Simulation summary

amorphous InGaZnO4, O atom (bonded to 1 In, 1 Ga and 2 Zn; 2.94 Å from the defect) at an O vacancy (charge 0; the missing O was bonded to 1 In and 3 Zn; nearest metals Zn at 1.6 Å, Zn at 1.8 Å, In at 1.9 Å, Zn at 2.5 Å and Ga at 3.3 Å)
functional: r2SCAN meta-GGA
remark: such values missed their lab check; a learned potential made the glass
C_Q(¹⁷O): 3.20 MHz
quadrupolar asymmetry: 0.58